Calculated properties

amorphous Zn2SiO4, reaction Zn-O + H2 → Zn-H + H-O of one molecule with one Zn-O bond, at one 2.07 Å bond picked as typical, with the attacked Zn bonded to 5 O, and the leaving O to 1 Si and 3 Zn at angles of 96°, 117° and 121° to the bond by PBE0-D3(BJ) on r2SCAN+rVV10 geometries (remark: a learned potential made the glass; reducing the cations instead may be far more favourable; a higher saddle may lie on the way) -> computed gap of the cell at Γ (at the transition state) 4.49 eV
TaSi2 (#180), Cr at the Ta position by RPBE on r2SCAN geometries (remark: not checked against measurements) -> solution energy (against bulk Cr and bulk Ta) 1.03 eV
gas-phase dissociation NbF5(PMe3) → NbF5 + PMe3 by r2SCAN-D4//ωB97X-D3(BJ) (remark: not checked against measurements) -> bond dissociation energy at 0 K 1.15 eV
H interstitial in amorphous InGaZnO4 (cooling rate 270 K/ps), structure 8, 168 atoms per cell by DD-PBE0 (remark: a learned potential made the glass; the activation energy is too high, to judge by measurements) -> long-range migration barrier from the deepest site (charge +1) 0.99 eV